Within MACE-MPA-0 (machine-learned potential), AlAuLi2As2 (space group R3m, No. 160) is found to have a bulk modulus of 56 GPa.
Within PET-MAD-S 1.6 (machine-learned potential), La<sub>4</sub>N<sub>3</sub>H<sub>3</sub> (space group P2/m) is found to have a bulk modulus of 74 GPa.